Crystal & Symmetry & Functional & Remark & Extinction coefficient at 589 nm \\
\hline
SnSe2 & Fd-3m & LDA & doubtful & 0.620 \\